Calculated properties

Task: estimate the r2SCAN+rVV10 result for trigonal Ge1 Pt4(01-11) surface (space group P3m1, no. 156).
Answer: surface energy 1.2 J/m2

Task: estimate the DFT-r2SCAN result for triclinic Na3 O1 Sb1(001) surface (space group P1, no. 1) (remark: may be polar).
Answer: surface energy 0.3 J/m2

Q: What does DFT-r2SCAN give for monoclinic O9 V2 Zn4(011) surface (space group P2<sub>1</sub>, no. 4)?
A: The surface energy is 0.8 J/m2.

Q: What does DFT-r2SCAN give for the (10-10) surface of Zr4C3As (space group P63/mmc)?
A: The surface energy is 1.9 J/m2.